compound	space group	case	functional	remark	result
Zr8Zn3CdO2	P1	-	PBEsol	-	formation energy per atom -0.94 eV/atom
V2NiS4(0 0 1) surface	C2/m, No. 12	d_slab = 10.4 Å	PBEsol+DMFT	-	largest paramagnetic-state d-shell local moment at long times 0.555 μB; largest unscreened (instantaneous) d-shell local moment 1.919 μB; mass enhancement m*/m 1.591
Ag4Y3Ca	P4/mmm, No. 123	neutral C in an interstitial position, 32-atom cell, μ_i = μ_i(pure element)	HSE06	doubtful: it includes the strain energy of another functional's geometry	formation energy 0.92 eV
Cu5Pd2Rh	I4/mmm, No. 139	-	r2SCAN	-	lattice constant a 3.846 Å; unit cell dimension c 13.77 Å; calculated density 10.33 g/cm^3; mean nearest-neighbor separation 2.560 Å; separation of the closest pair of atoms 2.541 Å